First-principles data

orthorhombic Ba2CdP2 (Cmc21) (on the lattice of Ba2MgP2) was studied in r²SCAN, where its theoretical minimum direct energy gap equals 1.059 eV.